DFT results

Q: What does GW (G₀W₀@PBE) give for Si2CO6 in C2?
A: The calculated band gap is 9.22 eV.

Q: What does PBE+D3(BJ) give for Se in P3_121 (+1.5% uniaxial deformation along [0001], cell otherwise fixed) (remark: doubtful: the k-points may have missed a band edge, or a crossing of bands)?
A: The calculated band gap is 0.36 eV.
When unstrained Se (hexagonal, P3121) is measured, the band gap is 1.77 eV.

Q: What does GGA-PBE give for NiAu in P4/mmm (spins alternating (001) planes)?
A: The calculated band gap is 0.00 eV.

Q: What does HSE06@PBE give for hexagonal BN ((0001) plane strained biaxially by -3%)?
A: The calculated band gap is 5.07 eV.
Experimentally, unstrained BN (hexagonal, P63/mmc) has a band gap of 5.9 eV.

Q: What does HSE06@PBE give for LuAgPF in R3m (external pressure of 8 GPa)?
A: The calculated band gap is 1.24 eV.

Q: What does WC give for WTeO6 in P4/mmm?
A: The calculated band gap is 0.00 eV.

Q: What does WC give for full-Heusler Co2MnSi ([110], [001] shear strain component = +2.25%)?
A: The calculated band gap is 0.00 eV.
In experiments on unstrained Co2MnSi (full-Heusler, Fm-3m), the band gap is 0 eV (metallic, no gap).

Task: estimate the DFT-LDA result for Hf2Ta3C5 in C2/m (-3% uniaxial strain along [010]).
Answer: calculated band gap 0.00 eV

Q: What does GGA-PBEsol give for AlVRe2 in F-43m (uniaxial [001] strain of +1.5%)?
A: The calculated band gap is 0.00 eV.

Task: estimate the rev-vdW-DF2 result for SnMoS2Se2 in R3m.
Answer: calculated band gap 0.00 eV

Q: What does DFT-LDA give for Sc2HfSiO7 in Cm?
A: The calculated band gap is 4.51 eV.

Task: estimate the DFT-LDA result for AlVSe4 in I-4 ((001) plane strained biaxially by -1.2%).
Answer: calculated band gap 0.20 eV

Q: What does GGA-PBE give for Ba2GaVO6 in Pmm2?
A: The calculated band gap is 1.01 eV.

Q: What does r²SCAN give for LaAsAl2O6 in R32?
A: The calculated band gap is 1.25 eV.

Task: estimate the HSEsol result for La2RuScO6 in P4/mmm.
Answer: calculated band gap 0.00 eV

Q: What does GGA-PBEsol give for Pb2Ti2P3F3 in Pmmm (-4.5% equibiaxial strain in (001), other strain components zero)?
A: The calculated band gap is 0.00 eV.

Task: estimate the DFT-LDA result for a sheet of Al2TeI2.
Answer: calculated band gap 0.00 eV

Q: What does HSE03 give for GeZrO4 in P-4m2?
A: The calculated band gap is 2.14 eV.

Q: What does GGA-PBEsol give for ZrNbSi2 in Pmmm (external pressure of 5 GPa)?
A: The calculated band gap is 0.00 eV.

Task: estimate the r²SCAN result for B3N2P in P3m1.
Answer: calculated band gap 0.00 eV

Q: What does GGA-PBE give for NbMoN2 in P-6m2 (+2.25% shear strain between [0001] and [1-100])?
A: The calculated band gap is 0.00 eV.

Q: What does r2SCAN+D4 give for LaBi2AlO6 in Pmn2_1?
A: The calculated band gap is 2.38 eV.

Task: estimate the GGA-PBEsol result for a 2D sheet of GeBi2S2Te2 (biaxial in-plane strain ε = +0.5%).
Answer: calculated band gap 0.00 eV

Task: estimate the TPSS result for HfSnSSe3 in P3m1 (+2% biaxial strain in the (0001) plane, other dimensions held).
Answer: calculated band gap 0.54 eV

Q: What does GGA-PBEsol give for PbBi2TiO6 in R3?
A: The calculated band gap is 2.02 eV.

Q: What does PBE0 give for Cs2TlInF6 in Fm-3m?
A: The calculated band gap is 5.84 eV.

Task: estimate the rev-vdW-DF2 result for TaWMo2Te8 in P3m1.
Answer: calculated band gap 0.00 eV

Task: estimate the GGA-PBE result for zinc-blende InP in F-43m.
Answer: calculated band gap 0.44 eV
In the lab, it shows a band gap of 1.29 eV (zinc-blende).

Task: estimate the HSE06@PBE result for As2S2Te in I4_1md.
Answer: calculated band gap 0.33 eV

Q: What does PBE+SOC give for rock-salt SnSe?
A: The calculated band gap is 0.20 eV.
In experiments on SnSe (orthorhombic distorted rock salt), the band gap is 0.9 eV (300 K, indirect).

Task: estimate the GW (G₀W₀@PBE) result for InGa3Se2S2 in P3m1 ((0001) plane strained biaxially by -2.25%).
Answer: calculated band gap 2.21 eV

Task: estimate the HSE06@PBE result for a sheet of GeSb2S4.
Answer: calculated band gap 0.55 eV